Simulation summary

gaseous YCp2(SiH3), name: bis(cyclopentadienyl)(silyl)yttrium; ωB97X-D3(BJ); minimum Y–C distance between central atom and ligand: 2.596 angstrom; longest center-to-ligand Y–C distance: 2.608 angstrom; Y–Si interatomic distance: 2.865 angstrom; ∠Cp–Y–Cp: 138 deg; min ∠(Cp–Y–Si): 108 deg; widest Cp-Y-Si bond angle: 114 deg
gaseous YEt2(OH)⁻, doublet, rearranged, anion of: diethyl(hydroxo)yttrium; ωB97X-D3(BJ); Y-C distance (min.): 2.405 angstrom; Y–O interatomic distance: 2.049 angstrom